## InAl3Ga2N6 (indium aluminum gallium nitride) in Cm, no. 8, indium-site lead (Pb_In), 1-in-4 replacement
optB88-vdW results
remark: doubtful: the moment doesn't fit the electron count, so bands are partly filled on this k-mesh
net magnetic moment of the simulation cell (spin only): 0.889 Bohr magnetons
highest spin magnetic moment among all atomic sites: 0.152 Bohr magnetons

## Mg2Cd3Te5 (magnesium cadmium telluride) in Cm, no. 8, cadmium-site gallium (Ga_Cd) (site 2 of 3), 1-in-9 replacement
PBEsol results
remark: doubtful
net magnetic moment of the simulation cell (spin only): 0.267 Bohr magnetons
highest spin magnetic moment among all atomic sites: 0.051 Bohr magnetons

## LaAlO3 in I4/mcm, neutral Al vacancy, 40-atom cell
PBE results
net magnetic moment of the simulation cell (spin only): 3 Bohr magnetons
highest spin magnetic moment among all atomic sites: 0.203 Bohr magnetons

## GaAl2As3 (gallium aluminum arsenide) in P3m1, no. 156, neutral aluminum vacancy defect (Vac_Al) (site 1 of 2), +1% biaxial strain in the (0001) plane (cubic {111}), 54-atom supercell
PBEsol results
remark: doubtful
net magnetic moment of the simulation cell (spin only): 0.498 Bohr magnetons
highest spin magnetic moment among all atomic sites: 0.062 Bohr magnetons

## molybdenum diselenide, molybdenum-site vanadium in a sheet, with 25% vanadium
PBEsol+U results
net magnetic moment of the simulation cell (spin only): 1 Bohr magnetons
highest spin magnetic moment among all atomic sites: 0.843 Bohr magnetons

## AlBN2 in Pm, C substituting for N (4-fold site), 1 in 16
PBEsol results
net magnetic moment of the simulation cell (spin only): 0.999 Bohr magnetons
highest spin magnetic moment among all atomic sites: 0.269 Bohr magnetons

## sodium chromite in C2/m, no. 12, sodium-site cadmium (Cd_Na), 1-in-8 replacement
SCAN results
net magnetic moment of the simulation cell (spin only): 1 Bohr magnetons
highest spin magnetic moment among all atomic sites: 2.944 Bohr magnetons

## In2GaAlO6 (indium gallium aluminum oxide) in P-6m2, no. 187, aluminum-site lead (Pb_Al), 1-in-4 replacement
PBEsol results
remark: doubtful
net magnetic moment of the simulation cell (spin only): 0.129 Bohr magnetons
highest spin magnetic moment among all atomic sites: 0.030 Bohr magnetons

## cubic zinc sulfide, neutral zinc vacancy defect (Vac_Zn), 32-atom host supercell
PBE results
remark: doubtful: the moment doesn't fit the electron count, so bands are partly filled on this k-mesh
net magnetic moment of the simulation cell (spin only): 0.886 Bohr magnetons
highest spin magnetic moment among all atomic sites: 0.091 Bohr magnetons

## cubic diamond (carbon), neutral carbon self-interstitial (C_i), 54-atom host supercell
PBEsol results
net magnetic moment of the simulation cell (spin only): 0.000 Bohr magnetons
highest spin magnetic moment among all atomic sites: 0.386 Bohr magnetons

## InGaAl2N4 in Cm, C substituting for N (site 1 of 8), 1 in 16
r2SCAN results
net magnetic moment of the simulation cell (spin only): 1 Bohr magnetons
highest spin magnetic moment among all atomic sites: 0.331 Bohr magnetons

## tetragonal lead titanate in P4mm, no. 99, oxygen-site hydrogen (H_O) (next to 1 Ti), with 16.7% hydrogen
revTPSS results
remark: doubtful: the moment doesn't fit the electron count, so bands are partly filled on this k-mesh
net magnetic moment of the simulation cell (spin only): 0.749 Bohr magnetons
highest spin magnetic moment among all atomic sites: 0.352 Bohr magnetons